First-principles data

- hydroxyl-covered hexagonal La2O3(0001) bearing 10.0 OH groups per square nanometer, S atom (in SH; bonded to H, and to 2 La of the surface; accepting an H bond from O) of the adsorbed product of the step OH* + H2S → SH* + H2O, 0.83 nm⁻² coverage: PBEsol ΔSCF on r2SCAN+rVV10 geometries (remark: its lab check passed, but had no case like this; one of several forms of this termination; the surface is metastable, as it has a lower form; the product may have lower forms; a little less sure, as it converged slowly) S 2p3/2 core-level binding energy (CLBE, from the surface's pre-adsorption vacuum level, aligned to one measured peak) 165.40 eV